Simulation summary

r2SCAN+rVV10 run on La4N2Te2S (C2/m, No. 12), 600 K finished: cubic-to-harmonic force ratio in percent at classical thermal displacements = 21, 4ph percentage of the scattering rate of heat-carrying modes = 12, coherences' conductivity κC as a percentage of total lattice thermal conductivity = 9